{"compound": "Cu", "space_group": "Fm-3m, #225", "system": "B_i–F_Cu defect pair, 108-site supercell", "method": "RPBE on rescaled r2SCAN geometries", "remark": "not checked against measurements; the lone B has another site of nearly the same energy; the interaction reaches far, so further shells and periodic images may matter; only an order of magnitude, with no vibrational entropy", "log10 of the equilibrium association constant K = [XY]/([X][Y]) in dilute solution at 100 °C (pair and free-solute concentrations per host atom)": 10.6, "log10 of the equilibrium association constant K = [XY]/([X][Y]) in dilute solution at 400 °C (pair and free-solute concentrations per host atom)": 5.6}